Computed values

Y<sub>3</sub>SnN [Pm-3m] / r2SCAN+SOC (remark: doubtful) / density of electronic states g(E) within roughly 0.2 eV on either side of the Fermi level 0.547 states/eV per atom
Mn<sub>4</sub>N [Pm-3m], ε_[111] = +1.6%, uniaxial / BLYP (remark: doubtful) / density of electronic states g(E) within roughly 0.2 eV on either side of the Fermi level 0.960 states/eV per atom / near-E<sub>F</sub> spin polarization 58.21 % / largest single-site spin moment (m<sub>max</sub>) 3.198 Bohr magnetons [experiment: unstrained Mn4N (Pm-3m): ordered moment = 0.9 μB (for Mn, face-centre site)]
MnIr<sub>2</sub>Sn<sub>4</sub> [R-3m] / HSE12s (remark: not the ground state; doubtful: it relaxed to a cell whose proportions differ from the given one's by over 8%) / density of electronic states g(E) within roughly 0.2 eV on either side of the Fermi level 0.216 states/eV per atom / near-E<sub>F</sub> spin polarization -31.81 % / largest single-site spin moment (m<sub>max</sub>) 4.557 Bohr magnetons
Ta<sub>4</sub>Pd<sub>3</sub>Au [Pm] / WC / density of electronic states g(E) within roughly 0.2 eV on either side of the Fermi level 0.706 states/eV per atom
La4Pb2O [I4/mmm], -2.4% uniaxial strain along [100] / vdW-DF-cx / density of electronic states g(E) within roughly 0.2 eV on either side of the Fermi level 1.163 states/eV per atom
Cd<sub>3</sub>Sn<sub>2</sub>SeTe<sub>4</sub> [Imm2] / DFT-r2SCAN / density of electronic states g(E) within roughly 0.2 eV on either side of the Fermi level 0.190 states/eV per atom
Al<sub>2</sub>W<sub>5</sub> [R-3m] / DFT-PBEsol / density of electronic states g(E) within roughly 0.2 eV on either side of the Fermi level 0.772 states/eV per atom / VRH shear modulus G 77.52 GPa / Young's modulus E in the Hill approximation 208.7 GPa / single-crystal elastic constant C11 386.1 GPa / single-crystal elastic constant C12 166.2 GPa / single-crystal elastic constant C13 116.9 GPa
MnPdN2 [I-42d], on the lattice of MnNiN2 / optB86b-vdW / density of electronic states g(E) within roughly 0.2 eV on either side of the Fermi level 0.585 states/eV per atom
Pd<sub>4</sub>FeNi<sub>4</sub> [I4/mmm] / HSE12s / density of electronic states g(E) within roughly 0.2 eV on either side of the Fermi level 0.254 states/eV per atom / near-E<sub>F</sub> spin polarization -20.07 % / largest single-site spin moment (m<sub>max</sub>) 3.666 Bohr magnetons
MoCl<sub>3</sub> [Pm-3m], P = 1 GPa / DFT-r2SCAN / density of electronic states g(E) within roughly 0.2 eV on either side of the Fermi level 1.153 states/eV per atom / Fermi velocity averaged over the Fermi surface 3.659 10⁵ m/s
NiAs-type AlAs, ε_[0001] = -2%, uniaxial / DFT-PBEsol / density of electronic states g(E) within roughly 0.2 eV on either side of the Fermi level 0.172 states/eV per atom / Fermi velocity averaged over the Fermi surface 7.325 10⁵ m/s / total energy per atom referenced to zero strain 1.954 meV per atom / σ<sub>uniaxial</sub> (tensile > 0) -2.121 GPa
Hf3Ga5 [Pmmm] / DFT-HSE06 / density of electronic states g(E) within roughly 0.2 eV on either side of the Fermi level 0.338 states/eV per atom
CsCl-type RhAl, -0.75% (001) biaxial strain / LAK / density of electronic states g(E) within roughly 0.2 eV on either side of the Fermi level 0.266 states/eV per atom / Fermi velocity averaged over the Fermi surface 5.651 10⁵ m/s / total energy per atom referenced to zero strain 1.866 meV per atom / average in-plane normal stress (+ tensile, − compressive) -2.792 GPa
TiTa4Fe5 [P4/mmm] / PBEsol+SOC / density of electronic states g(E) within roughly 0.2 eV on either side of the Fermi level 0.951 states/eV per atom / largest single-site spin moment (m<sub>max</sub>) 1.141 Bohr magnetons / magnitude of the largest atomic orbital magnetic moment 0.043 Bohr magnetons
Pb<sub>2</sub>BiTaO<sub>6</sub> [P4/mmm] / MS2 / density of electronic states g(E) within roughly 0.2 eV on either side of the Fermi level 0.179 states/eV per atom
WPt<sub>2</sub>Se<sub>4</sub>STe [Cm] / DFT-HSE06 / density of electronic states g(E) within roughly 0.2 eV on either side of the Fermi level 0.231 states/eV per atom
Np2Rh2Sn [P4/mbm] / DFT-r2SCAN / density of electronic states g(E) within roughly 0.2 eV on either side of the Fermi level 0.899 states/eV per atom / near-E<sub>F</sub> spin polarization 46.24 % / largest single-site spin moment (m<sub>max</sub>) 3.569 Bohr magnetons
Cs2UI6 [P-3m1] / DFT-PBEsol (remark: doubtful) / density of electronic states g(E) within roughly 0.2 eV on either side of the Fermi level 1.192 states/eV per atom / near-E<sub>F</sub> spin polarization 100 %
Al<sub>3</sub>B<sub>2</sub>N<sub>3</sub>As<sub>2</sub> [R3m] / mTASK / density of electronic states g(E) within roughly 0.2 eV on either side of the Fermi level 0.121 states/eV per atom
LaCoSi [P4/nmm] / DFT-r2SCAN / density of electronic states g(E) within roughly 0.2 eV on either side of the Fermi level 0.507 states/eV per atom / near-E<sub>F</sub> spin polarization 14.40 % / largest single-site spin moment (m<sub>max</sub>) 0.615 Bohr magnetons / orbital part of the moment on the most strongly magnetic element 0.016 Bohr magnetons
Ca<sub>2</sub>Au<sub>3</sub>P [R-3m], keeping the Ca<sub>2</sub>Rh<sub>3</sub>P lattice / DFT (LDA) / density of electronic states g(E) within roughly 0.2 eV on either side of the Fermi level 0.348 states/eV per atom
MnP-type VS / SCAN+rVV10 / density of electronic states g(E) within roughly 0.2 eV on either side of the Fermi level 0.861 states/eV per atom
Sr<sub>2</sub>Ni<sub>3</sub>ZnGe<sub>4</sub> [P-4m2], keeping the Sr<sub>2</sub>Pt<sub>3</sub>ZnGe<sub>4</sub> lattice / DFT-r2SCAN / density of electronic states g(E) within roughly 0.2 eV on either side of the Fermi level 0.495 states/eV per atom / VRH shear modulus G 32.15 GPa / Young's modulus E in the Hill approximation 79.66 GPa / single-crystal elastic constant C11 103.1 GPa / single-crystal elastic constant C12 18.05 GPa / single-crystal elastic constant C13 33.60 GPa
YWO4 [Cmmm], +3% biaxial strain in the (010) plane, other dimensions held / DFT-r2SCAN / density of electronic states g(E) within roughly 0.2 eV on either side of the Fermi level 0.421 states/eV per atom / total energy per atom referenced to zero strain 37.93 meV per atom / average in-plane normal stress (+ tensile, − compressive) 14.83 GPa